r²SCAN+rVV10 gives an isolated slab with 8 metal-atom layers built from bulk ferroelectric Pca21 Hf$_{0.5}$Zr$_{0.5}$O$_{2}$ in the (011) orientation (c as the polar axis, Hf layers alternating with Zr layers, each surface carrying 1 adsorbed HCl per 37 Å²) (remark: not checked against measurements; it may have no barrier to the lower form; only metastable) a mean M–(μ_2-Cl) bond distance on the face with positive bound charge of 2.72 Å, an average Bader charge of Cl_2c on the P+ surface of -0.73 e, a mean M–(μ_3-O) bond distance on the face with positive bound charge of 2.09 Å, an average Bader charge of O_3c on the P+ surface of -1.29 e, a d$_{avg}$(OH–cation) for 1-coordinate OH at the positive polar surface of 1.93 Å and a mean atoms-in-molecules (AIM) charge of OH linked to 1 cation on the positively poled face of -0.63 e.
harmonic transition-state theory on r²SCAN+rVV10//rev-vdW-DF2 predicts that the elementary step CH$_{3}$C(C)OH* + * → CH$_{3}$C(C)O* + H* on Rh(111) (remark: the same calculation in rev-vdW-DF2 missed its lab check on barriers; the slab's lower magnetic state isn't used) has a base-10 logarithm of the forward reaction rate constant in s⁻¹ at 200 °C of 8.4, a base-10 logarithm of the forward reaction rate constant in s⁻¹ at 300 °C of 9.3, a base-10 logarithm of the forward reaction rate constant in s⁻¹ at 400 °C of 9.9 and a 300 °C reverse rate constant per site at unit coverages, log10(k/s⁻¹) of 8.1.
LDA gives rutile TiO2 with 2 Sc for Ti and 1 O vacancy in 8 formula units (lowest arrangement found, (110) film at -2% biaxial strain, space group Imm2) (remark: not checked against measurements; for one orientation of the dopants) an E(strained) − E(stress-free) of 40.8 meV per formula unit and a ⟨σ$_{∥}$⟩ (tension positive) of -10.3 GPa.
ωB97X-D3(BJ) gives gaseous SbF⁺ (doublet, cation of: antimony monofluoride) a ZPE of 0.046 eV and a harmonic wavenumber (ω$_{e}$) of 735 cm^-1.
r²SCAN+rVV10 gives wurtzite AlN with Mg and Zr substituting for 12.5% and 12.5% of all cations, respectively, and occupying entire [0001] cation columns (supercell of Al$_{36}$Mg$_{6}$Zr$_{6}$N$_{48}$, σ$_{ij}$ = 0 for all components) an effective coordination number of Al of 4.0, an average bond length l$_{av}$ of Al of 1.898 Å, an effective coordination number of Zr of 4.1, an average bond length l$_{av}$ of Zr of 2.078 Å, an effective coordination number of Mg of 3.9 and an average bond length l$_{av}$ of Mg of 2.065 Å.
transition-state theory on r²SCAN+rVV10 (no better than guessing on published processes) predicts that the initial uptake of MoF6 with no inhibitor on clean Mo(110) compared with amorphous HfO$_{2}$ with an OH density of 6.7 nm⁻² (10 Pa precursor partial pressure) (remark: this method missed its lab check on sticking probabilities; first steps on ideal surfaces, not a film's selectivity; one patch of a glass that a learned potential made; this approach missed its lab check on selectivity; uptake on HfO2 may be too high; uptake on Mo(110) may be too high) has a log10 of the ratio of the uptake rate on Mo(110) to that on HfO$_{2}$ at 250 °C of 0.0, a log10 of the ratio of the uptake rate on Mo(110) to that on HfO$_{2}$ at 400 °C of 0.0 and a log10 of the ratio of the uptake rate on Mo(110) to that on HfO$_{2}$ at 550 °C of 0.0.
r²SCAN+rVV10 gives TiF$_{4}$ adsorbed on TiN(111) with a full monolayer of NH at the next N lattice sites (molecularly adsorbed at 1.08 per nm²) (remark: an idealized termination) a shortest Ti_ads–H_surf bond distance of 2.15 Å, a shortest Ti_ads–N_surf bond distance of 1.97 Å, a d$_{min}$(H···F) for N-H···F hydrogen bonds donated by the surface of 1.99 Å and a largest Ti-F bond length change upon adsorption of 0.100 Å.
LC-ωPBE-D3(BJ)/SMD//B3LYP-D4 predicts that Si–N bond cleavage by HF together with H$_{3}$O⁺ in the silicon nitride cluster model Si(OH)$_{3}$-NH$_{2}$ in aqueous solution (3 extra explicit H2O, [preassociated etchant] = 1 M, associative mechanism) (remark: this method missed its lab check) has a relative Gibbs energy of the pre-reactive complex (25 °C, separated reactants as zero) of -20.3 kJ/mol, a ΔG$_{TS1}$ referenced to the separate reactants (Si–F bond making and H transfer, T = 25 °C) of -7.5 kJ/mol, a free energy ΔG of the reaction intermediate referenced to infinitely separated reactants (adduct, 25 °C) of -55.5 kJ/mol, a Gibbs free energy ΔG at 25 °C of the second transition state, in which the Si–N bond breaks and H is transferred, referenced to infinitely separated reactants of -23.1 kJ/mol and a free energy of the product complex with respect to the isolated reactants at 25 °C of -97.9 kJ/mol.
DD-PBE0 gives N on O's site in amorphous Ga2O3 (at an O site originally bonded to Ga at 1.81 Å, Ga at 1.89 Å, Ga at 1.90 Å) (remark: a learned potential made the glass; not checked against measurements, and a related check on crystals missed; a single hole may be bound too weakly; one site in one model) an effective U parameter (correlation energy) of 0.03 eV.
RPBE//rev-vdW-DF2 gives the reaction cyclo[CH(SiCl2)CHCHCHCH]* → cyclo[CH(SiCl)CHCHCHCH]* + Cl* on Si-terminated Mo3Si(110) an activation energy from the adsorbed reactant of 0.56 eV.
DD-PBE0 predicts that interstitial O in a non-crystalline In-Ga-Zn mixed oxide (In:Ga:Zn = 1:3:6 by moles of metal) (at a site where it rests at charge 0 as a peroxide ion, with O bonded to Ga at 2.25 Å, In at 2.27 Å, and O bonded to Ga at 1.92 Å, Zn at 2.03 Å, Zn at 2.27 Å, Fermi level at the conduction band minimum, against ½O2) (remark: a learned potential made the glass; not checked against measurements, and a related check on crystals missed; one site in one model) has a defect formation energy E^f[X^q] for q = 0 of 0.84 eV and a defect formation energy E^f[X^q] for q = -2 of -1.97 eV.
r2SCAN predicts that interstitial H at the threading edge (a-type) dislocation in hexagonal silicon carbide (P6$_{3}$mc) (polytype 4H, 1/3⟨11-20⟩(1$\bar{1}$00) slip system, ξ = [0001], minimum-energy core among those found, linear defect density of 1 per 10.1 Å) (remark: this method missed its lab check in Si; may not be converged with the cell's size; a better reconstructed core would probably bind less) has a defect–dislocation binding energy at E$_{F}$ = E$_{V}$ + 0.69 eV, positive for attraction of 3.29 eV and a defect–dislocation binding energy at E$_{F}$ = E$_{V}$ + 1.38 eV, positive for attraction of 4.02 eV.